HSE06 run on BaPt2Sb2 (space group C2/m), neutral Ba monovacancy, 40-site supercell finished: density of states within about 0.4 eV of the Fermi level = 0.422 states/eV per atom
rMS-RPBEl run on Y2Pt4Al3Ge (space group P-4m2), neutral Al vacancy (4-fold site), 30-atom cell finished: density of states within about 0.4 eV of the Fermi level = 0.493 states/eV per atom
r²SCAN run on LaIr2Al3 (space group P6/mmm), neutral Al self-interstitial, 36-site supercell finished: density of states within about 0.4 eV of the Fermi level = 0.492 states/eV per atom
HSEsol run on HfZrTaSi6 (space group P2), neutral Hf-on-Ta antisite, 36-atom cell finished: density of states within about 0.4 eV of the Fermi level = 0.239 states/eV per atom
HSE12 run on PdAsO4 (space group I41md), Pb-on-As substitution, 1-in-6 replacement finished: density of states within about 0.4 eV of the Fermi level = 0.143 states/eV per atom
GGA-PBEsol run on Co5Ni3 (space group Cmmm) finished: density of states within about 0.4 eV of the Fermi level = 1.117 states/eV per atom, spin polarisation near the Fermi level = -65.99 %, largest spin moment on one atom = 1.665 μB
BEEF-vdW run on HfTa3Nb2N6 (space group P3m1), neutral Hf monovacancy, 48-site supercell finished: density of states within about 0.4 eV of the Fermi level = 0.249 states/eV per atom
r²SCAN run on Ba5Pt2In (space group Fmmm), Zn-on-In substitution, 1-in-4 replacement finished: density of states within about 0.4 eV of the Fermi level = 0.734 states/eV per atom
LAK run on Zr2Ti2VC5 (space group R-3m) finished: density of states within about 0.4 eV of the Fermi level = 0.230 states/eV per atom
GGA-PBEsol run on TaMo5Mn2Ru4 (space group I4mm) finished: density of states within about 0.4 eV of the Fermi level = 1.139 states/eV per atom, shear modulus (Hill average) = 79.60 GPa, Young's modulus (Hill average) = 218.6 GPa, Poisson's ratio (Hill average) = 0.373, longitudinal speed of sound in a polycrystal = 5.836 km/s, transverse speed of sound in a polycrystal = 2.626 km/s
GGA-PBEsol run on Ga3AlN3As (space group Cm), neutral N-on-As antisite, 32-atom cell finished: density of states within about 0.4 eV of the Fermi level = 0.046 states/eV per atom
r²SCAN run on Ru3CoAgAl5 (space group Cm), Pd-on-Ru substitution (next to 1 Ag, 7 Al, 2 Co and 4 Ru), 1-in-9 replacement finished: density of states within about 0.4 eV of the Fermi level = 0.395 states/eV per atom, spin polarisation near the Fermi level = -17.32 %, net spin moment of the cell = 7.165 μB, largest spin moment on one atom = 2.037 μB